Simulation summary

the reaction CH3CH2CHC* → CH3CHCHC* + H* on Al-terminated Ni2Al3(10-11); harmonic transition-state theory on optB88-vdW//rev-vdW-DF2 (remark: the same calculation in rev-vdW-DF2 missed its lab check on barriers); log10 of the forward rate constant in s⁻¹ at 200 °C 3.3; log10 of the forward rate constant in s⁻¹ at 300 °C 5.0; log10 of the forward rate constant in s⁻¹ at 400 °C 6.2; log₁₀(k_−1/s⁻¹), reverse step, per site with θ = 1 for each reacting adsorbate, T = 300 °C 3.0
hafnon (HfSiO4), substitutional lanthanum on the hafnium site neighboring an oxygen vacancy, charge -2, spin 1/2, about Cs symmetry, nucleus: Hf with 8 O at 2.09 to 2.35 Å, 3.54 Å from the atom with the most spin; r²SCAN on HSE06 geometries (remark: hardly checked against measurements for such a metal; the orbital term is left out, and may be large; the isotropic part lacks core polarization); ¹⁷⁷Hf isotropic hyperfine parameter a_iso 10.5 MHz; ¹⁷⁷Hf anisotropic hyperfine parameter b (A∥ = a + 2b) -0.33 MHz
ordinary Al-O bond near the interface of Al2O3 with 4H-SiC(0001), 1.3 Å into the amorphous Al2O3 from interface 1, the Si face, (0001), of 4H-SiC against Al2O3, total charge 0, reaction: Al-O + H2O → Al-OH + H-O; HISS (remark: one path at one site in one model; an end point may not be fully relaxed; not checked against measurements); energy barrier from the initial state to the transition state 1.32 eV; Ea,rev 0.19 eV; ΔE = E_final − E_initial 1.12 eV
lone Ir adatom on 1.5% biaxially compressed Au(111); r²SCAN+rVV10 (remark: functionals disagree on its spin); energy change upon incorporation by exchange with a surface atom -1.932 eV
hexagonal GaN, substitutional iron on the gallium site neighboring a lithium interstitial, ground-state structure at each charge state q; HSE06 hybrid DFT (remark: not checked against measurements); change in charged-state formation energy at EF = VBM, q = +1, hydrostatic ΔV/V = -1.5% 110 meV; change in charged-state formation energy at EF = VBM, q = +1, hydrostatic ΔV/V = +1.5% -107 meV; change in defect formation energy at -2% biaxial strain in the (001) plane for charge state +1, with the Fermi level at the VBM 307 meV; change in defect formation energy at +2% biaxial strain in the (001) plane for charge state +1, with the Fermi level at the VBM -160 meV; ΔE_form (-1% strain, uniaxial stress ∥ [100], q = +1, EF at VBM, most stable orientation) 86 meV; ΔE_form (+1% strain, uniaxial stress ∥ [100], q = +1, EF at VBM, most stable orientation) -16 meV
Pca2₁ Hf0.5Zr0.5O2 with 3.12% Be on cation sites, compensated by vacancies on 1.56% of O sites, (001) film, -2% biaxial strain, Zr16Hf15BeO63 SQS cell, homogeneous polarization switching via the tetragonal phase; HSE06 on r²SCAN+rVV10 geometries; calculated energy gap (at the transition state) 5.71 eV
amorphous In-Ga-Zn oxide (In:Ga:Zn = 1:3:2), O atom (bonded to 2 Ga and 1 Zn; 3.53 Å from the defect) at interstitial H (charge -1; as H on metal; nearest metals Ga at 1.6 Å, Zn at 2.3 Å, Zn at 2.4 Å, Ga at 2.7 Å and Zn at 3.1 Å); LAK on r²SCAN geometries (remark: such values missed their lab check; a learned potential made the glass; usually not the lowest form at this charge); NQCC C_Q for ¹⁷O 5.22 MHz
non-crystalline InGaZnO4 formed by cooling at 270 kelvin per picosecond, O atom (neighbours Ga at 1.83 Å (which has 4 O), Ga at 1.93 Å (5 O), Ga at 2.08 Å (5 O)), melt-quench model no. 5, without defects, 1 eV smearing, energy calibration from the experimental ZnO peak position; r²SCAN with a full core hole (remark: not checked against measurements; a learned potential made the glass); O K-edge absorption intensity at the top of peak 1 of 3 (as a cross section) 0.99 Mb; X-ray absorption cross-section σ at the 2nd of 3 O K-edge peaks 1.02 Mb; O K-edge XAS peak height (absolute cross section, 3rd of 3 peaks) 0.81 Mb